formula & space group & case & theory & result \\
\hline
HfGe2 & Cmcm & -3% biaxial strain in the (010) plane & vdW-DF3-opt1 & average DOS within approximately ±0.2 eV of the Fermi level 0.297 states/eV per atom; energy difference ΔE with respect to the unstrained lattice 26.74 meV/atom; mean in-plane stress (negative in compression) -8.258 GPa \\
AlTiMg$_{2}$ & P4/mmm & - & AM05 & average DOS within approximately ±0.2 eV of the Fermi level 0.590 states/eV per atom; average Fermi velocity 3.737 10⁵ m/s \\
Ga$_{3}$Au$_{2}$Y & P6/mmm & - & AM05 & average DOS within approximately ±0.2 eV of the Fermi level 0.296 states/eV per atom \\
Pd$_{5}$Co & P$\bar{6}$2m & (10$\bar{1}$0) biaxial strain, ε = +2.25% & optB88-vdW+SOC & average DOS within approximately ±0.2 eV of the Fermi level 1.468 states/eV per atom; max. atomic spin moment m$_{s}$ 2.136 Bohr magnetons; max. abs. orbital moment on a single atom 0.128 Bohr magnetons \\